Simulation summary

chalcopyrite ZnSnAs2, point defect In_{Zn}, 1 in 8 by AM05 => theoretical energy separation between the highest filled and lowest empty states 0.000 eV
(11-20)-oriented CaHgO2 surface (P63/mmc), 3.6 Å film by MACE-MPA-0 (machine-learned potential) (remark: doubtful) => γ_surf 0.43 J/m2
La6Bi2AsTe3 (P-1), neutral La vacancy (next to 1 As, 2 Bi and 3 Te), 36-atom cell by HSE06 hybrid DFT => electronic density of states near the Fermi level (within about 0.4 eV) 0.314 states/eV per atom
Sr2Ag3ZnAl4 (C222), point defect In_{Ag} (4-fold site), 1 in 9 by N12 => electronic density of states near the Fermi level (within about 0.4 eV) 0.456 states/eV per atom
CoRuCuAl3 (I4/mmm) by AM05 (remark: doubtful: the average over energy may be far from the value at the Fermi level itself, and can even change the other way) => electronic density of states near the Fermi level (within about 0.4 eV) 0.369 states/eV per atom
In6GaAs6Sb (Cm), point defect Si_{As} (site 2 of 6), 1 in 18 by r2SCAN meta-GGA => unit cell dimension a 18.88 angstrom, b lattice parameter 4.301 angstrom, cell parameter along the c axis 10.57 angstrom, mean dopant–neighbour distance over the 4 closest atoms 2.564 angstrom, volumetric strain based on volume per atom -0.534 %
(10-10)-oriented Y3Pt2AuZn3 surface (P-62m), 18.9 Å film by MACE-MPA-0 (machine-learned potential) => γ_surf 1.27 J/m2
Sc4ZnC2Bi (P-6m2), point defect Hf_{Sc} (site 2 of 2), 1 in 16 by DFT (PBEsol) => electronic density of states near the Fermi level (within about 0.4 eV) 0.602 states/eV per atom
Ti6MoCu (I4/mmm), (100) surface, 8.6 Å film by r2SCAN meta-GGA => γ_surf 1.88 J/m2
CdNbVO6 (Amm2) by DFT (PBEsol) (remark: doubtful) => harmonic mean of the directional hole effective masses 1.978 m_0
(001)-oriented Ta10Nb surface (C2/m), 21.3 Å film by DFT (PBEsol) => theoretical bandgap energy 0.00 eV
Sn2PtS6 (C2/m), sheet, 1 layer by rev-vdW-DF2 => cleavage energy Ecl 0.37 J/m2
TiPt5P (P4/mmm), point defect S_{P}, 1 in 4 by HSE06 hybrid DFT => electronic density of states near the Fermi level (within about 0.4 eV) 0.437 states/eV per atom
MgSO4 (I41/amd), (110) surface, 4.7 Å film by DFT (PBEsol) => EA 2.93 eV
As4S3Te3, 2D sheet by DFT (PBEsol) (remark: doubtful) => EA 5.03 eV
γ′-TaCo3, point defect Mn_{Co}, 1 in 24 by PET-OMat-S (machine-learned potential) => substitution energy 0.42 eV
Ti2MnIr2NiAl2 (P-4m2) by HISS => electronic density of states near the Fermi level (within about 0.4 eV) 0.221 states/eV per atom
NbVO5 (P21/m), (010) surface, 5.5 Å film by r2SCAN meta-GGA => E_vac − E_VBM 7.49 eV
NbPdTe2 (P21/c) by r2SCAN+D3(BJ) => unit cell dimension a 8.318 angstrom, b lattice parameter 6.381 angstrom, cell parameter along the c axis 8.356 angstrom, density 7.763 g/cc, mean nearest-neighbour (NN) spacing 2.687 angstrom, conventional-cell β 118.7 deg
WCr4 (I4/m) by DFT (PBEsol) (remark: without LO-TO splitting) => maximum zone-center phonon frequency (no LO-TO splitting) 334 cm^-1
CdI2-type SiS2 (P-3m1), Rh substituting for Si, 1 in 9 by r2SCAN meta-GGA (remark: doubtful: it includes the strain energy of another functional's geometry) => substitution energy 0.44 eV
CoPd3PtNi4 (Fmm2) by r2SCAN meta-GGA => theoretical bandgap energy 0.00 eV
Ba2SrWO6 (C2/m), (010) surface, 6.0 Å film by r2SCAN meta-GGA => EA 1.67 eV
(100)-oriented Au9Sn surface (C2/m), 18.6 Å film by DFT (PBEsol) => work function 5.19 eV